Calculated properties

Formula & System & Theory & Remark & Formation energy in the Ga-rich limit (bulk Ga reference) [eV] & Insertion energy relative to an isolated Ga atom [eV] \\
\hline
extra Ga atom in densified amorphous SiO$_2$ & q = 0, average of the lowest-energy sites of the cells & r²SCAN & not checked against measurements; the glass is a bond-switching model & 2.52 & -0.32 \\